Simulation summary

Crystal  Symmetry  Case  Functional  Remark  Result
amorphous oxide with a metal composition of In:Ga:Zn = 4:2:3  -  In atom (bonded to 5 O; 2.55 Å from the defect) at interstitial H (charge -1; as a hydroxyl; nearest metals In at 2.6 Å, In at 2.7 Å, In at 2.8 Å, In at 2.8 Å and Zn at 3.1 Å)  r2SCAN meta-GGA  not checked against measurements; a learned potential made the glass; it may ionize in a larger cell; metals trap two of the electrons, and in HSE06 such forms are almost never as stable as charge +1; includes a lasting rearrangement of the glass; without the cell's charged background, about 0.2 eV higher per unit of positive charge; with the core hole its sign may differ  initial-state In 1s core-level binding energy shift relative to the In average in the defect-free film 0.10 eV; ΔEB(In 1s, initial state) with respect to the same site in the defect-free cell -0.11 eV
α-cristobalite SiO2(101) with 4.9 Si-CH3 per nm²  -  recoil ejection of O from the surface, kick along the outward normal to the O atom, which has 2 O-Si bonds to the surface and lies 2.45 Å below the highest atom, 1.63 nm² cell at 0 K, one trajectory after a recoil of 11.92 eV  r2SCAN molecular dynamics  -  restoring force on the oxygen atom at t = 4.61 fs 6.11 eV/Å; restoring force on the oxygen atom at t = 9.96 fs 7.63 eV/Å; restoring force on the oxygen atom at t = 15.84 fs 5.25 eV/Å; restoring force on the oxygen atom at t = 26.27 fs 1.58 eV/Å; restoring force on the oxygen atom at t = 39.77 fs 0.97 eV/Å; restoring force on the oxygen atom at t = 56.27 fs 0.55 eV/Å
w-GaN with 25% Sc on the cation sublattice, ordered as complete columns parallel to c  -  stress-free, Ga36Sc12N48 cell, lowest unconstrained path found for polarization reversal in 48 formula units  r2SCAN+rVV10  -  volume per cation site (TS) 24.52 Å3; c/a ratio at the transition state 1.608; computed energy gap (at the transition state) 2.53 eV
glassy InGaZnO4  -  O atom (neighbours Zn at 2.02 Å (which has 4 O), Zn at 2.04 Å (4 O), In at 2.06 Å (5 O), In at 2.16 Å (6 O)), defect-free, quenched sample 4, 1 eV broadening, energy scale calibrated to ZnO's measured peak  r2SCAN with half a core hole  not checked against measurements; a learned potential made the glass  oxygen K-edge photoabsorption cross section at peak 1 of 2 1.03 Mb; oxygen K-edge photoabsorption cross section at peak 2 of 2 1.01 Mb
c-Si  -  Fe at a substitutional site (Fe_Si), in its lowest form at each charge  r2SCAN meta-GGA  -  V_rel (q = +1, EF = VBM) 0.4 Å3; defect relaxation volume in charge state +1 at EF = E_CBM -2.4 Å3; lower bound over defect orientations of the formation energy change per unit tensile biaxial strain in the (001) plane, charge +1, Fermi level at VBM -44 meV/%; largest (most positive) strain derivative of the formation energy among defect orientations, (001) biaxial tension, charge state +1, Fermi level at the valence band maximum 78 meV/%; rate of change of the formation energy with uniaxial-stress tensile strain along [110], q = +1, Fermi energy at the valence band edge, lowest value over orientations -20 meV/%; max. dE_f/dε over orientations (uniaxial stress ∥ [110], tensile ε > 0, q = +1, EF = E_VBM) 36 meV/%
amorphous oxide with a metal composition of In:Ga:Zn = 1:3:6  -  O atom (bonded to 2 In and 1 Zn; to 1 In, 1 Ga and 2 Zn without the defect; 2.03 Å from the defect) at an O vacancy (charge +2; the missing O was bonded to 2 In, 1 Ga and 1 Zn; nearest metals In at 2.0 Å, Zn at 2.2 Å, Ga at 2.3 Å, In at 2.7 Å and Zn at 3.3 Å)  LAK on r2SCAN geometries  such values missed their lab check; a learned potential made the glass; includes a lasting rearrangement of the glass  ¹⁷O C_Q 4.88 MHz
Ru(0001)-(2×2) with 0.25 ML of O in hcp sites  -  Ru atom (in O2Ru; bonded to 2 O, and to 2 Ru of the surface) of reacted RuO4 (split into O2Ru (on Ru) and 2 × O (on Ru)), coverage 0.99 per nm²  r2SCAN ΔSCF on r2SCAN+rVV10 geometries  its lab check passed, but had no case like this; other products may be lower; less sure for a transition metal in a compound  Ru 3d5/2 XPS peak position on a Fermi-referenced binding-energy scale calibrated with one measured line 281.24 eV; ΔBE(Ru 3d5/2) vs. the substrate peak 1.25 eV; initial-state contribution to the Ru 3d5/2 core-level shift relative to the substrate peak 1.10 eV; final-state term of ΔEB(Ru 3d5/2) relative to the substrate peak 0.15 eV
elementary step CHCHC* → CHC* + CH* on Si-terminated PtSi(011) (b < a < c setting)  -  -  rev-vdW-DF2  not checked against measurements; the surface itself rearranges  reaction energy with each species adsorbed separately 0.74 eV
first transition state in the aqueous oxidation of the Si-Ge bond of Si(OH)3-GeH3 (a cluster model of SiGe) by HO2⁻  -  3 further explicit waters, etchant at 1 mol/L, multistep oxidation; at this point: Si-O forms  B3LYP-D4/C-PCM  -  r(Si–Ge_leaving) 2.387 Å; magnitude of the imaginary frequency ν‡ 115 cm⁻¹; d(Si–O) of the forming bond 2.340 Å; entering group–reaction centre–leaving group angle 80 °
amorphous HfO2 surface bearing 6.7 OH groups per nm²  -  reaction SiMe3(OMe) → SiMe3* + OMe* (with further changes of bonds; SiMe3(OMe) = methoxytrimethylsilane), 1.19 nm² cell  r2SCAN+rVV10  one patch of a glass that a learned potential made  net Bader charge of the reacting Hf atom at the TS 2.75 e; net Bader charge of the reacting Si atom at the TS 3.03 e
gas-phase dissociation Sb(OMe)3 → Sb(OMe)2 + OCH3  -  -  ωB97M-V//ωB97X-D3(BJ)  not checked against measurements  dissociation energy at 0 K 3.18 eV
amorphous In-Zn-O with In:Zn = 1:2  -  Zn atom (neighbours O at 1.89, 1.94 and 1.98 Å; nearest metal Zn at 2.72 Å; 1.92 Å from the defect) with the most spin in its sphere at an O vacancy (charge +1; the missing O was bonded to 4 Zn; nearest metals Zn at 1.9 Å, Zn at 1.9 Å, Zn at 2.0 Å, Zn at 2.4 Å and Zn at 3.4 Å)  r2SCAN meta-GGA  not checked against measurements; a learned potential made the glass; it may ionize in a larger cell; the isotropic part lacks core polarization; this form is never the stable one in HSE06  a_iso(⁶⁷Zn) 112 MHz; ⁶⁷Zn hyperfine coupling Axx (smallest-magnitude principal value) 104 MHz; intermediate-magnitude principal component of the zinc-67 hyperfine interaction 108 MHz; largest-magnitude principal value of the ⁶⁷Zn hyperfine tensor 125 MHz
Mo(NtBu)2(NMe2)2 adsorbed on β-Si3N4(0001) with 6.0 F and 6.0 NH per nm²  -  coverage 0.67 per nm², intact  r2SCAN+rVV10  -  shortest adsorbate-surface H(ads)···F(surf) contact (non-bonded) 2.38 Å
PtAl2  Fm-3m  V_Al–O complex, O next to 3 Al, one Pt atom moved from its own site to a site of Al, including the vacancy's formation, O taken from H2O with release of H2, removed Al referred to the pure element  r2SCAN+rVV10 on rescaled r2SCAN geometries  not checked against measurements  solution energy E_sol excluding zero-point energy 2.19 eV; heat of solution with the ZPE correction calculated in r2SCAN 1.96 eV
gaseous SnCl3(OSiMe3)  -  -  PBE0-D3(BJ)  -  dipole moment of the molecule, μ 1.95 D; HOMO energy level -8.40 eV; computed H-L gap 5.73 eV; vibrational zero-point energy 312.1 kJ/mol; S° at T = 298 K 532 J/(mol K); harmonic frequency of the strongest IR band 934 cm⁻¹
polar orthorhombic Hf0.5Zr0.5O2 (space group 29) with cation-site Zn at 9.38% and compensating O vacancies on 4.69% of the O sublattice  -  stress-free, one quasi-random Zr15Hf14Zn3O61 cell, single domain, axis 1 the long one and 3 along the polarization as counted from fluorite  HSE06 hybrid DFT  not checked against measurements; linear only in small strains  stiffness coefficient C11 323 GPa; stiffness coefficient C22 363 GPa; stiffness coefficient C33 366 GPa; stiffness coefficient C23 120 GPa; stiffness coefficient C13 98 GPa; stiffness coefficient C12 127 GPa
gaseous Zr(NEt2)4  -  name: tetrakis(diethylamido)zirconium  B2GP-PLYP-D3(BJ)//ωB97X-D3(BJ)  not checked against measurements  first vertical ionization energy 7.06 eV; adiabatic ionization potential 6.59 eV
alpha-Al2O3  R-3c  interstitial N, charge +2, spin 1/2, about C1 symmetry, nucleus: Al with 6 O at 1.84 to 2.03 Å, 2.6 Å from the atom with the most spin  HSE06 hybrid DFT  a lower, rearranged state exists; the isotropic part lacks core polarization  smallest-magnitude principal value of the ²⁷Al hyperfine tensor 15.8 MHz; intermediate-magnitude principal value of the ²⁷Al hyperfine tensor 16.1 MHz; principal ²⁷Al hyperfine coupling of largest magnitude 21.3 MHz
WCl6(a) → WCl5(a) + Cl(a) on the Si-terminated (112) face of the tetragonal polymorph of WSi2  -  -  rev-vdW-DF2  this method puts whole depositions too far uphill  reaction energy with each species adsorbed separately -1.60 eV
reaction WCl5(g) + e⁻ → WCl4⁺(g) + Cl(g) + 2e⁻  -  -  PBE0-D3(BJ)//ωB97X-D3(BJ)  not checked against measurements  reaction threshold energy from thermochemistry at 0 K 10.88 eV
gaseous La(iPrCp)  -  name: (isopropylcyclopentadienyl)lanthanum  PBE0-D3(BJ)//ωB97X-D3(BJ)  not checked against measurements; a ground state's spin is unsure; not a one-electron transition, so may not be a spectrum's first strong band  first vertical ionization energy 4.76 eV
the aqueous oxidation of the Ge-Si bond of Ge(SiH3)(OH)2-SiH3 (a cluster model of SiGe) by H2O2 with HCl  -  3 further explicit waters, etchant at 1 mol/L, its parts already together, multistep oxidation  ωB97M-V/SMD//B3LYP-D4  this method missed its lab check; the change with temperature is unreliable; ωB97M-V's barriers for Ge and SiGe are far above those from measured etch rates  largest free energy barrier at 80 °C measured from the reactants or any preceding minimum 91.0 kJ/mol; decadic logarithm of the Eyring–Polanyi rate per bond in s⁻¹ at 80 °C with the pre-formed etchant complex at 1 mol dm⁻³ -0.6
O dangling bond (backed by one Si) with added H near the interface of SiO2 on Si0.75Ge0.25(110) strained to Si  -  5.8 Å into the amorphous SiO2 from interface 1  HSE06 hybrid DFT  one site in one model; a lower structure may be missing; this method missed its lab check  binding energy (positive if bound) relative to interstitial H 5.2 Å into the amorphous SiO2 (Fermi level at the VBM of Si0.75Ge0.25) 3.35 eV; binding energy (positive if bound) relative to interstitial H 5.2 Å into the amorphous SiO2 (Fermi level at mid-gap of Si0.75Ge0.25) 3.35 eV; binding energy (positive if bound) relative to interstitial H 5.2 Å into the amorphous SiO2 (Fermi level at the CBM of Si0.75Ge0.25) 3.35 eV
reaction Mo(C6H6)* + O* → Mo(cyclo[CCHCHCHCHCH])* + OH* on Mo(321)  -  -  harmonic transition-state theory on r2SCAN+rVV10//rev-vdW-DF2  the same calculation in rev-vdW-DF2 missed its lab check on barriers; the barrier may be far too high, as the path may not begin at the reactant's lowest pose  log10 of the forward rate constant in site⁻¹ s⁻¹ at 200 °C and unit coverages -4.4; log10 of the forward rate constant in site⁻¹ s⁻¹ at 300 °C and unit coverages -1.3; log10 of the forward rate constant in site⁻¹ s⁻¹ at 400 °C and unit coverages 0.9; log10 of the reverse rate coefficient in s⁻¹ per surface site at 300 °C, for unit coverages of the reacting species 1.9
Cu2O(100) with 5.6 bridging OH per nm² (a model of copper's native oxide)  -  reaction O-H* + AlMe2(OiPr) → O-AlMe(OiPr)* + CH4 (AlMe2(OiPr) = isopropoxodimethylaluminium), 1.43 nm² cell, gas at 10 Pa  transition-state theory on rev-vdW-DF2//r2SCAN+rVV10  this method missed its lab check on sticking probabilities; includes a rearrangement of the surface; with estimated vibrations  lg(r_net / s⁻¹) per site, competing pathways excluded, T = 150 °C 4.4; lg(r_net / s⁻¹) per site, competing pathways excluded, T = 250 °C 4.3; lg(r_net / s⁻¹) per site, competing pathways excluded, T = 350 °C 4.1; lg(r_net / s⁻¹) per site, competing pathways excluded, T = 450 °C 3.5
monoclinic (P21/c) Hf0.5Zr0.5O2 with N on 1.56% of the anion sites and F on 1.56% of the anion sites  -  stress-free, one quasi-random Hf16Zr16O62NF cell  r2SCAN+rVV10  -  mean BEC of Hf 5.16 e; mean BEC of Zr 5.24 e; mean BEC of O -2.61 e; mean BEC of N -3.16 e; mean BEC of F -1.60 e
bare Cu(111)  -  Cl atom (in Cl5Si2; bonded to Si, and to Cu of the surface) of reacted Si2Cl6 (split into Cl5Si2 (on Cu) and Cl (on Cu)), coverage 1.14 per nm²  PBEsol ΔSCF on r2SCAN+rVV10 geometries  its lab check passed, but had no case like this; other products may be lower  Cl 2p3/2 XPS peak position on a Fermi-referenced binding-energy scale calibrated with one measured line 199.59 eV
Al in place of one Ru atom 4.2 Å below the Al/Ru-terminated RuAl(110) surface  -  -  BEEF-vdW on rescaled rev-vdW-DF2 geometries  the same calculation in rev-vdW-DF2 missed its lab check on pure metals  substitution energy E_sub (Al on the Ru site, elemental solid reference states) 0.29 eV
aqueous conversion of [Zn(H3SiO4)(OH)(H2O)4] (octahedral, singlet, ligand bound by 1 O, protonated at O ×3) to [Zn(H3SiO4)(OH)(H2O)3] (trigonal bipyramidal, singlet, ligand bound by 1 O, protonated at O ×3)  -  balanced by liquid water; ligand, in any protonation state: silicate  LC-ωPBE-D3(BJ)/SMD//B3LYP-D4 with no outer waters  not checked against measurements  standard-state Gibbs free energy change (25 °C) -8.1 kJ/mol
amorphous In-Ga-O with In:Ga = 1:1  -  O atom (neighbours Ga at 1.89 Å (which has 4 O), Ga at 1.92 Å (5 O), Ga at 2.08 Å (5 O), In at 2.30 Å (6 O); 2.45 Å from the defect) at an O vacancy holding two H (charge 0; as two H on metals; the missing O was bonded to 1 In and 2 Ga; nearest metals Ga at 1.9 Å, Ga at 2.0 Å, In at 2.2 Å, In at 3.2 Å and Ga at 3.2 Å)  HSE06 on r2SCAN geometries  such values missed their lab check; a learned potential made the glass; the sign means little, as η is near 1  ¹⁷O C_Q -3.01 MHz; EFG asymmetry parameter η 0.88
1T-Nb2CS2  P-3m1  r2SCAN structure  LAK + Boltzmann transport with a constant mean free path  the same calculation in r2SCAN missed its lab check; without dispersion, so weakly bound layers or chains may lie too far apart; so anisotropic that a polycrystal's value can lie far from the mean; numerically unsure, as it hardly conducts in one direction  normal Hall coefficient at 295 K (low field along a, negative for n-type conduction) -4.78 ×10⁻¹⁰ m³/C; low-field ordinary Hall coefficient RH at 295 K for B ∥ c -4.92 ×10⁻¹⁰ m³/C; ordinary ⟨RH⟩ (295 K, B → 0, orientation average) -4.83 ×10⁻¹⁰ m³/C
amorphous oxide with a metal composition of In:Ga:Zn = 2:1:2  -  In atom (neighbours O at 2.16, 2.16, 2.16, 2.18, 2.27 and 2.38 Å; nearest metal Ga at 2.97 Å; 2.6 Å from the defect) at interstitial H (charge +1; as a hydroxyl; nearest metals In at 2.6 Å, In at 2.7 Å, Zn at 2.7 Å, Zn at 2.8 Å and Zn at 3.0 Å)  LAK ΔSCF on r2SCAN geometries  not checked against measurements; a learned potential made the glass; without the cell's charged background, about 0.2 eV higher per unit of positive charge  In 3d XPS binding energy shift vs. the mean over In atoms in the defect-free film 0.25 eV